transition-state theory on r2SCAN+rVV10 gives the reaction Zr-O + H2 → Zr-H + H-O of one molecule with one Zr-O bond in amorphous Zr2Al2O7 (at one 2.12 Å bond picked for a low transition state, with the attacked Zr bonded to 6 O, and the leaving O to 2 Al and 1 Zr at angles of 108° and 130° to the bond) (remark: not checked against measurements; a learned potential made the glass; may be several orders of magnitude too high; the search is unsure in glasses with a metal; rough, as the saddle's unstable mode wasn't resolved; the attacked bond doesn't fully break; no tunnelling or back reaction) a log10 of the reaction rate constant k in s⁻¹ at 25 °C, starting from the molecular precursor state beside the bond of 0.7 and a lg r at 25 °C (reaction frequency r per bond in s⁻¹, gas uptake equilibrated at 1 bar) of -14.0.
hybrid DFT (HSE06) gives Ag on Hf's site in monoclinic HfO2 (P21/c) (charge -2, spin 1/2, about C1 symmetry, nucleus: O with 2 Hf at 1.97 to 2.07 Å and 1 Ag at 2.07 Å, 2.07 Å from the atom with the most spin) a ¹⁷O isotropic hyperfine coupling constant of -56.1 MHz, an anisotropic ¹⁷O hyperfine coupling constant b (A∥ = a + 2b) of -18.1 MHz, a ¹⁷O quadrupole coupling constant of -2.97 MHz, a quadrupolar asymmetry parameter ηQ of 0.45, a spin-up minus spin-down electron count in the atom's Voronoi cell of 0.107 electrons and a local s-channel spin population (PAW-sphere projection) of 0.007 electrons.
r2SCAN+rVV10 predicts that adjacent carbon substituents on two sulfur sites of the same plane in free-standing monolayer 2H-WS2 (remark: such values missed their lab check) has an E(+1/0) - E_VBM of -0.28 eV, a donor ionization energy (+1/0) of 2.25 eV, a (+1/0) transition level referenced to vacuum of -6.23 eV, an acceptor ionization energy (0/-1) of 1.14 eV, an E_CBM - E(0/-1) of 0.84 eV and a (0/-1) transition level referenced to vacuum of -4.82 eV.
PBEsol ΔSCF on HSE06 geometries predicts that an O atom (bonded to 2 Ga at 1.86 to 1.93 Å and 1 Hf at 2.09 Å; 2.9 Å from the defect's centre; 0.7 Å into the amorphous InGa3Zn2O8 from the interface) at a Ga vacancy with added 2 H (charge -1; 2.9 Å into the amorphous InGa3Zn2O8 from the interface) in a stack of a-HfO2/a-InGa3Zn2O8 stack (remark: atoms' shifts narrowly missed their lab check; one small model of the interface; includes a wider rearrangement of the stack) has an O 1s core-level shift relative to the same atom in the defect-free structure of 0.65 eV, an initial-state contribution to the O 1s core-level shift relative to the same atom without the defect of 0.45 eV and a ΔEB^final(O 1s), screening term only, vs. the same atom without the defect of 0.20 eV.